{"compound": "Si0.5Ge0.5(100) with Si-OH and Ge-H on every dimer, zigzagging between the two sides of the row", "system": "reaction Ge-H* + MoO2Cl2 → Ge-MoO2Cl* + HCl, 1.22 nm² cell", "method": "rev-vdW-DF2//r2SCAN+rVV10", "remark": "r2SCAN+rVV10 missed its lab check on barriers; a lower path may exist; a lower, reacted state exists; one random arrangement of the alloy", "activation barrier from the adsorbed state [eV]": 1.06}
{"compound": "bare TiN(100) slab", "system": "reaction C4H7O2* → C4H7O* + O* at a full inhibitor layer of butanoic acid (bound by nPrCOOH → C4H7O2* + ½ H2; 5.6 per nm²), 1.78 nm² cell", "method": "r2SCAN+rVV10", "remark": "this method missed its lab check on layers' densities and losses", "energy barrier to reaction [eV]": 2.35}
{"compound": "bare cubic TaN(100), distorted", "system": "reaction aniline → C6H6N* + H* (by C-H scission, on the surface's metal atoms), 1.54 nm² cell", "method": "r2SCAN+rVV10", "remark": "this method missed its lab check on barriers; a structure isn't fully relaxed; its electronic state is in doubt; the ideal slab's distortion is peculiar to this cell", "activation barrier from the adsorbed state [eV]": 1.31, "transition-state energy referenced to the reactants at infinite separation [eV]": -1.07}
{"compound": "bare Cu(111)", "system": "reaction Mn(iPr-amd)2 → C16H33MnN4* + H* (by C-H scission; Mn(iPr-amd)2 = bis(N,N'-diisopropylacetamidinato)manganese), 1.48 nm² cell", "method": "rev-vdW-DF2//r2SCAN+rVV10", "remark": "r2SCAN+rVV10 missed its lab check on barriers; crowded by its periodic images; the adsorbed molecule has a nearly broken bond", "activation barrier from the adsorbed state [eV]": 1.11}
{"compound": "hydroxylated rutile SnO2(110), with 4.7 terminal OH and 4.7 bridging OH per nm²", "system": "reaction O-H* + MoO2Cl2 → O-MoO2Cl* + HCl, 1.29 nm² cell", "method": "HSE06-D3(BJ)//r2SCAN+rVV10", "remark": "r2SCAN+rVV10 missed its lab check on barriers; sensitive to the slab's thickness", "activation barrier from the adsorbed state [eV]": 0.73, "transition-state energy referenced to the reactants at infinite separation [eV]": -0.41}
{"compound": "SiO2 (amorphous, dried, strained exposed Si, 1.4 free OH/nm²)", "system": "reaction RuCp2 → Ru(C5H5)* + C5H5* (opening one of the surface's Si-O bonds; RuCp2 = bis(cyclopentadienyl)ruthenium), 1.45 nm² cell", "method": "ωB97M-V//r2SCAN+rVV10", "remark": "r2SCAN+rVV10 missed its lab check on barriers; an unconfirmed saddle; one patch of a glass that a learned potential made; the slab has a lower form", "activation barrier from the adsorbed state [eV]": 1.26, "transition-state energy referenced to the reactants at infinite separation [eV]": 0.41}
{"compound": "clean Co(0001)", "system": "reaction C2H5O* → C2H5* + O* at a full inhibitor layer of ethanol (bound by EtOH → C2H5O* + ½ H2; 5.4 per nm²), 1.47 nm² cell", "method": "r2SCAN+rVV10", "remark": "this method missed its lab check on layers' densities and losses", "energy barrier to reaction [eV]": 1.45}
{"compound": "clean Ru(0001)", "system": "reaction C8H17S* + H2O → OctSH + OH* at a full inhibitor layer of 1-octanethiol (bound by OctSH → C8H17S* + ½ H2; 5.7 per nm²), 1.57 nm² cell", "method": "rev-vdW-DF2//r2SCAN+rVV10", "remark": "r2SCAN+rVV10 missed its lab check on layers' densities and losses", "activation barrier from the adsorbed state [eV]": 1.84, "transition-state energy referenced to the reactants at infinite separation [eV]": 1.65, "energy change of reaction from isolated reactants to adsorbed products [eV]": 1.64, "energy of the separated products relative to the separated reactants [eV]": 2.59, "ΔE, separated reactants → separated products, annealed surface [eV]": 2.25, "by-product desorption energy [eV]": 0.96}
{"compound": "Cu2O(100) with 5.6 bridging OH per nm² (a model of copper's native oxide), carrying the product of O-H* + MoO2Br2 → O-MoO2Br* + HBr", "system": "reaction MoO2Br* + H2 → MoHOBr(OH)*, 1.43 nm² cell", "method": "r2SCAN+rVV10", "remark": "not checked against measurements; a lower path may exist; the path was followed in a higher electronic state", "activation barrier from the adsorbed state [eV]": 1.49, "transition-state energy referenced to the reactants at infinite separation [eV]": 1.39}
{"compound": "bare Mo(110)", "system": "reaction C8H17S* → C8H16 + SH* at a full inhibitor layer of 1-octanethiol (bound by OctSH → C8H17S* + ½ H2; 5.9 per nm²), 1.54 nm² cell", "method": "RPBE//r2SCAN+rVV10", "remark": "r2SCAN+rVV10 missed its lab check on layers' densities and losses; a higher saddle may lie on the way", "energy barrier to reaction [eV]": 2.03}
{"compound": "disordered RuO2 on Ru(0001) with an OH density of 3.8 nm⁻² (ruthenium native-oxide model)", "system": "reaction Ru(chd)(CO)3 → RuC9H8O3* (in which its C bonds to the surface's O; Ru(chd)(CO)3 = tricarbonyl(1,3-cyclohexadiene)ruthenium), 1.57 nm² cell", "method": "rev-vdW-DF2//r2SCAN+rVV10", "remark": "r2SCAN+rVV10 missed its lab check on barriers; a lower, reacted state exists; its electronic state is in doubt; one patch of a glass that a learned potential made", "activation barrier from the adsorbed state [eV]": 0.31}
{"compound": "amorphous Al2O3 with 7.2 OH per 100 Å² of surface", "system": "reaction O-H* + Hf(OiPr)4 → O-Hf(OiPr)3* + iPrOH (Hf(OiPr)4 = tetraisopropoxohafnium), 2.22 nm² cell", "method": "ωB97M-V//r2SCAN+rVV10", "remark": "r2SCAN+rVV10 missed its lab check on barriers; a lower path may exist; includes a surface proton's move; one patch of a glass that a learned potential made; the slab has a lower form", "activation barrier from the adsorbed state [eV]": 0.62}
{"compound": "hydroxylated m-ZrO2(-111), bridging OH coverage 4.5 nm⁻²", "system": "reaction O-H* + Mo(cht)(CO)3 → O-Mo(CO)3(cht·H)* (Mo(cht)(CO)3 = tricarbonyl(cycloheptatriene)molybdenum), 1.33 nm² cell", "method": "r2SCAN+rVV10", "remark": "this method missed its lab check on barriers; a lower, reacted state exists; includes a rearrangement of the surface", "activation barrier from the adsorbed state [eV]": 0.69}
{"compound": "Ru(dmpd)2-dosed a-Ta2O5, 4.7 OH/nm², i.e. O-H* + Ru(dmpd)2 → O-Ru(dmpd)* + Hdmpd", "system": "reaction Ru(dmpd)* + H2 → RuH* + Hdmpd, 1.27 nm² cell", "method": "r2SCAN+rVV10", "remark": "not checked against measurements; one patch of a glass that a learned potential made; the precursor's own reaction is doubtful; the reference surface relaxed to a lower form; the saddle covers only part of the step; the slab has a lower form", "activation barrier from the adsorbed state [eV]": 0.23, "transition-state energy referenced to the reactants at infinite separation [eV]": -0.21}
{"compound": "amorphous HfO2 with 6.7 OH per 100 Å² of surface", "system": "reaction O-H* + Si3H8 → O-SiH2(SiH3)* + SiH4, 1.19 nm² cell", "method": "ωB97M-V//r2SCAN+rVV10", "remark": "r2SCAN+rVV10 missed its lab check on barriers; one patch of a glass that a learned potential made", "activation barrier from the adsorbed state [eV]": 1.20, "transition-state energy referenced to the reactants at infinite separation [eV]": 0.32}
{"compound": "Si(110) surface with each topmost Si atom capped by one hydrogen atom", "system": "reaction Si-H* + GeCl4 → Si-GeCl3* + HCl, 1.25 nm² cell", "method": "r2SCAN+rVV10", "remark": "this method missed its lab check on barriers", "activation barrier from the adsorbed state [eV]": 2.36, "transition-state energy referenced to the reactants at infinite separation [eV]": 2.04}